PBEsol gives CrTa2Se4 in C2/m a formation energy of -0.67 eV per atom.